Simulation summary

| crystal | space group | observed | theory | remark | result |
|---|---|---|---|---|---|
| rock-salt EuO | - | ordered moment 6.9 μB (rock salt, for Eu) | DFT (r2SCAN) | - | spin moment of Eu 6.58 μB |
| Eu2ZnGe2OS6 | P-421m | - | hybrid DFT (HSE06) | - | spin moment of Eu 6.88 μB |
| EuK2Se5Si | P2_1/c, no. 14 | - | PBE+D3 | - | spin moment of Eu 6.76 μB |
| B6Eu | Pm-3m, no. 221 | - | LAK | - | spin moment of Eu 6.77 μB |
| Eu2O6S | C2/c, no. 15 | - | HSEsol | - | spin moment of Eu 5.88 μB; spin moment of O 0.05 μB |
| EuGe3Ir | I4mm, no. 107 | - | vdW-DF3-opt2 | - | spin moment of Eu 6.69 μB |
| orthorhombic EuMnO3 | - | - | r²SCAN+D4 | - | spin moment of Eu 6.27 μB; spin moment of Mn 3.03 μB |
| monazite-type EuO4P | - | - | HSEsol | - | spin moment of Eu 5.91 μB |
| EuGeKS4 | P2_1, no. 4 | - | DFT (r2SCAN) | - | spin moment of Eu 6.36 μB |
| EuGeK2Se5 | P2_1/c, no. 14 | - | r²SCANh | - | spin moment of Eu 6.91 μB |
| rock-salt EuS | Fm-3m | - | DFT-PBE | - | spin moment of Eu 6.70 μB |
| Eu | Im-3m, no. 229 | Eu (phase not stated): ordered moment 5.9 μB (for Eu, 4.2 K, neutron diffraction) | DFT-PBE | - | spin moment of Eu 7.07 μB |
| rock-salt EuTe | - | ordered moment 6.94 μB (NaCl type, for Eu, extrapolated to 0 K) | revPBE | - | spin moment of Eu 6.88 μB |
| zircon-type EuO4V | - | - | vdW-DF2 | - | spin moment of Eu 6.05 μB |
| orthorhombic EuF3 | - | - | r²SCANh | - | spin moment of Eu 5.90 μB |
| skutterudite EuOs4Sb12 | - | - | LAK | - | spin moment of Eu 6.94 μB; spin moment of Os 0.35 μB |
| AuEuSb | P6_3/mmc, no. 194 | - | PBE+D3 | - | spin moment of Eu 6.83 μB |
| skutterudite EuRu4Sb12 | - | - | BLYP | - | spin moment of Eu 6.85 μB |
| As2EuIn2 | P6_3/mmc, no. 194 | - | r²SCANh | - | spin moment of Eu 6.92 μB |
| EuF2 | Fm-3m, no. 225 | - | PBE0 | - | spin moment of Eu 6.82 μB |
| EuGeLi2S4 | I-42m, no. 121 | - | DFT-PBEsol | - | spin moment of Eu 6.78 μB |
| EuLiPSe4 | Ama2, no. 40 | - | revPBE+D3 | - | spin moment of Eu 6.74 μB |
| Eu2O12W3 | C2/c, no. 15 | - | HSE06+D3 | D3 may have made this false | spin moment of Eu 5.89 μB |
| EuCdGeS4 | Ama2 | - | revPBE | - | spin moment of Eu 6.83 μB |
| B20Eu9MgO41S2 | P6_3/m, no. 176 | - | BLYP | - | spin moment of Eu 6.36 μB |
| cubic EuO3Ti | - | - | DFT (r2SCAN) | - | spin moment of Eu 6.68 μB |
| Eu3In2P4 | Pnnm | - | HSEsol | - | spin moment of Eu 6.88 μB |
| EuP2Zn2 | P-3m1, no. 164 | - | BEEF-vdW | - | spin moment of Eu 6.80 μB |
| europium iron garnet (Eu3Fe5O12) | - | - | r²SCAN+U | - | spin moment of Eu 6.00 μB; spin moment of Fe 3.97 μB |
| CdEuGeSe4 | Ama2, no. 40 | - | hybrid DFT (HSE06) | - | spin moment of Eu 6.94 μB |
| Cd2EuP2 | P-3m1, no. 164 | - | B3LYP | - | spin moment of Eu 6.91 μB |
| EuKS4Si | P2_1, no. 4 | - | B3LYP | - | spin moment of Eu 6.24 μB |